Computed values

Task: estimate the r²SCAN result for FeSi-type RuSi in P213, no. 198.
Answer: relative energy E_rel vs. the CsCl-type polymorph -10.93 meV/atom